DFT results

ordered Ta0.8Nb0.2 (I4/m) by DFT (r2SCAN) => plasma frequency ωp 7.8 eV, r.m.s. band velocity at the Fermi level 0.58 ×10⁶ m/s, total density of states at EF (spin up + spin down) 1.27 per eV per atom, electron-phonon interaction constant λel-ph 1.10, transport electron-phonon coupling constant 1.04, phonon energy at which the cumulative transport electron-phonon coupling reaches half its total 13 meV